Simulation summary

Formula  Case  Theory  Remark  Result
alpha-cristobalite SiO2(101) with a surface Cl concentration of 4.9 atoms nm⁻²  reaction Mo(CO)6 → Mo(CO)5* + CO, 1.63 nm² of surface per supercell  r²SCAN+rVV10  this method missed its lab check on barriers  reaction barrier from the adsorbed state 1.51 eV; ETS − E(separated reactants) 1.04 eV
Al(CH3)F(a) → Al(CH3)(a) + F(a) on the Ru(0001) facet  -  r²SCAN+rVV10//rev-vdW-DF2  the same calculation in rev-vdW-DF2 missed its lab check  activation energy from the adsorbed reactant 1.11 eV
amorphous multicomponent oxide with In, Ga and Zn cations in a mole ratio of 2:1:2  O atom (bonded to 2 In and 2 Zn at 2.02 to 2.14 Å), pristine, quenched model 3  r²SCAN  such values missed their lab check; a learned potential made the glass  ¹⁷O QCC (C_Q) -1.48 MHz; EFG asymmetry parameter η 0.64
4H-SiC  B_C-F_C, lowest-energy configuration for each charge state  r²SCAN  not checked against measurements  lowest principal elastic dipole moment at charge +2 and EF = Ev (positive sign: defect expands the lattice) 4.1 eV; elastic dipole tensor, middle principal component, q = +2, EF at VBM, positive if the defect expands the lattice 17.2 eV; highest principal component of the elastic dipole tensor, P_max (charge state +2, Fermi level at the valence band maximum, positive for expansion of the host) 19.1 eV